DFT results

Task: estimate the PBE0-D3(BJ)//ωB97X-D3(BJ) result for the gas-phase dissociative ionization e⁻ + Ti(OMe)4(OH2) → Ti(OMe)4⁺ + H2O + 2 e⁻ (remark: not checked against measurements).
Answer: thermochemical threshold energy at 0 K 8.97 eV

Task: estimate the PBE0-D3(BJ)//ωB97X-D3(BJ) result for the gas-phase dissociative ionization e⁻ + MoCl4(OEt) → MoCl4⁺ + OEt + 2 e⁻ (remark: not checked against measurements; a structure keeps a stray imaginary mode).
Answer: thermochemical threshold energy at 0 K 10.97 eV

Q: What does ωB97M-V//ωB97X-D3(BJ) give for the gas-phase dissociative ionization e⁻ + InMe2(NHMe) → InMe2⁺ + NHMe + 2 e⁻ (remark: not checked against measurements)?
A: The thermochemical threshold energy at 0 K is 8.76 eV.

Q: What does r2SCAN-D4//ωB97X-D3(BJ) give for the gas-phase dissociative ionization e⁻ + OsO3F → OsO3 + F⁺ + 2 e⁻ (remark: not checked against measurements)?
A: The thermochemical threshold energy at 0 K is 20.62 eV.

Task: estimate the r2SCAN-D4//ωB97X-D3(BJ) result for the gas-phase dissociative ionization e⁻ + AlCl3(NMe3) → AlCl3⁺ + NMe3 + 2 e⁻ (remark: not checked against measurements).
Answer: thermochemical threshold energy at 0 K 12.97 eV

Task: estimate the r2SCAN-D4//ωB97X-D3(BJ) result for the gas-phase dissociative ionization e⁻ + TeH(OSiMe3) → Te(OSiMe3) + H⁺ + 2 e⁻ (remark: not checked against measurements).
Answer: thermochemical threshold energy at 0 K 16.14 eV

Task: estimate the ωB97M-V//ωB97X-D3(BJ) result for the gas-phase dissociative ionization e⁻ + PMe2Ph → PMe2⁺ + Ph + 2 e⁻ (remark: not checked against measurements).
Answer: thermochemical threshold energy at 0 K 11.38 eV

Q: What does B2GP-PLYP-D3(BJ)//ωB97X-D3(BJ) give for the gas-phase ion-pair process e⁻ + RhF(OH) → RhF⁺ + OH⁻ + e⁻ (remark: not checked against measurements)?
A: The thermochemical threshold energy at 0 K is 10.82 eV.

Q: What does CCSD(T)//ωB97X-D3(BJ) give for the gas-phase dissociative ionization e⁻ + BH3(py) → BH3⁺ + pyridine + 2 e⁻ (py: pyridine) (remark: not checked against measurements)?
A: The thermochemical threshold energy at 0 K is 13.34 eV.

Task: estimate the PBE0-D3(BJ)//ωB97X-D3(BJ) result for the F⁻ + SiF3⁺ ion-pair channel of gas-phase SiF4 under electron impact (remark: not checked against measurements).
Answer: thermochemical threshold energy at 0 K 12.76 eV

Q: What does B2GP-PLYP-D3(BJ)//ωB97X-D3(BJ) give for the gas-phase dissociative ionization e⁻ + ZrCp2Me2 → ZrCpMe2 + Cp⁺ + 2 e⁻ (remark: not checked against measurements)?
A: The thermochemical threshold energy at 0 K is 12.74 eV.

Task: estimate the B2GP-PLYP-D3(BJ)//ωB97X-D3(BJ) result for the gas-phase dissociative electron attachment e⁻ + Si(allyl)Cl3 → Si(allyl)Cl2⁻ (rearranged) + Cl (remark: not checked against measurements).
Answer: thermochemical threshold energy at 0 K 2.41 eV